## AlGa5InSb7 in Cm, neutral vacant Ga site (VGa) (site 5 of 5), 42 atoms per supercell
r²SCAN results
remark: doubtful
total spin magnetic moment of the cell: 0.947 μ_B

## FeIn7Pt4 in Immm, close dopant pair
HSE results
DOS within ~0.4 eV of EF: 0.343 states/eV per atom
spin polarisation near the Fermi level: -11.32 %
total spin magnetic moment of the cell: 7.236 μ_B
largest single-site spin moment (m_max): 3.624 μ_B

## As4CuLa2Ni3 in P-4m2
GGA-PBEsol results
DOS within ~0.4 eV of EF: 0.379 states/eV per atom

## (100) Br5Na3Tl2 surface in C2/m, 18.9 Å thick layer
HSE results
electron affinity: 2.54 eV